First-principles data

We ran HSE06 ΔSCF on r2SCAN geometries on a Zn atom (neighbours O at 1.97, 2.00 and 2.03 Å; H at 1.66 Å; nearest metal Zn at 2.80 Å; 1.66 Å from the defect) at interstitial H (charge -1; as H on metal; nearest metals Zn at 1.7 Å, Zn at 1.8 Å, Ga at 3.3 Å, In at 3.5 Å and In at 3.6 Å) in low-density amorphous InGaZnO4 (5.24 g/cm³) (remark: not checked against measurements; a learned potential made the glass; usually not the lowest form at this charge; includes a lasting rearrangement of the glass; without the cell's charged background, about 0.2 eV higher per unit of positive charge) and found that its core-level Zn 2p binding-energy shift (relative to its element's mean in the defect-free film) is 0.25 eV.